## a-InGaZnO₄ model prepared by cooling at 3 K/ps, Ga atom (bonded to 5 O; 3.31 Å from the defect) at an O vacancy holding one H (charge +1; as H on metal; the missing O was bonded to 1 In, 1 Ga and 2 Zn; nearest metals Zn at 1.8 Å, In at 2.2 Å, Zn at 2.3 Å, Zn at 3.0 Å and Ga at 3.1 Å)
HSE06 on r²SCAN geometries results
remark: such values missed their lab check; a learned potential made the glass
quadrupole coupling C_Q of ⁷¹Ga: 7.9 MHz

## gas-phase dissociation Ru(allyl)Br(CO)3⁻ (rearranged) → RuBr(CO)3⁻ + allyl
ωB97M-V//ωB97X-D3(BJ) results
remark: not checked against measurements
dissociation energy at 0 K: 1.02 eV

## wurtzite AlN (P63mc), vacancy of Al, net spin 2 μB at charge -1 and 1 μB at charge -2
HISS results
remark: this method missed its lab check
transition level above valence band (-1/-2): 2.90 eV
transition level below conduction band (-1/-2): 3.71 eV

## c-HfO₂ (111) slab in vacuum (Fm-3m, 2 cation layers), before adsorption
HSE06 on r²SCAN+rVV10 geometries results
remark: not checked against measurements; the k-mesh can miss a band edge
ionisation energy (mean of both faces): 7.93 eV
electron affinity (mean of both faces): 1.73 eV
calculated band gap (counting any surface states): 6.2 eV